Calculated properties

Q: What does LAK on r²SCAN geometries give for an In atom (bonded to 5 O; 3.28 Å from the defect) at interstitial H (charge -1; as a hydroxyl; nearest metals Ga at 2.5 Å, In at 2.6 Å, Zn at 2.8 Å, Zn at 2.9 Å and In at 3.1 Å) in amorphous-phase InGaZnO4 (remark: such values missed their lab check, which had only other elements; a learned potential made the glass; it may ionize in a larger cell; metals trap two of the electrons, and in HSE06 such forms are almost never as stable as charge +1; the sign means little, as η is near 1)?
A: The ¹¹⁵In C_Q is -163 MHz.